First-principles data

compound & theory & shortest bond from adsorbate Ti to surface N [Å] & shortest bond from adsorbate Ti to surface Ti [Å] & shortest bond from adsorbate N to surface Ti [Å] & longest Ti-N bond length within the adsorbate [Å] & C-N bond length within the adsorbate [Å] & longest Ti-C bond length within the adsorbate [Å] \\
\hline
Ti(N(CH3)2)CpN adsorbed on N/Ti-terminated TiN(100) & rev-vdW-DF2 & 2.05 & 2.78 & 1.84 & 2.10 & 1.47 & 2.50 \\